Zn₅BeSe₆ [P3m1, #156]; GGA-PBEsol; elastic constant C13 38.23 GPa; elastic constant C33 135.0 GPa; elastic constant C44 25.35 GPa; Poisson's ratio (Hill average) 0.303; longitudinal speed of sound in a polycrystal 4.521 km/s; transverse speed of sound in a polycrystal 2.401 km/s
PbSiO4 [P2/c], on the lattice of SnSiO4; r2SCAN meta-GGA; mean distance to the nearest neighbour 1.789 Å; mean distance from the Pb site to its 6 nearest neighbours 2.116 Å
RhOsFeGe [F4̄3m, #216]; MS-PBEl; formation energy -0.14 eV per atom
TiCuZnAl [Pmmm]; DFT-LDA; density of states within about 0.2 eV of the Fermi level 0.665 states/eV per atom; mean Fermi velocity 3.662 10⁵ m/s